Computed values

| compound | space group | system | theory | remark | depth of the donor charge transition level from the CBM [eV] | trap depth of the deepest defect level, relative to the nearest band edge [eV] |
|---|---|---|---|---|---|---|
| open-framework Si (Si24) | Cmcm, #63 | substitutional Sb impurity | a hydrogen-like model (on r²SCAN's band mass) | a hydrogen-like estimate | 0.03 | 0.03 |